Compound  System  Method  Remark  Energy change on moving the solute from its most stable site in bulk Ru to this site (negative if bound) [eV]
C_i at the asymmetric 22° GB (10 -9 -1 7)/(5 -11 6 7), hcp Ru  rank 53 among 101 sites, lowest MLIP energy first, solute density 0.84 nm⁻²  r2SCAN  not checked against measurements  -0.82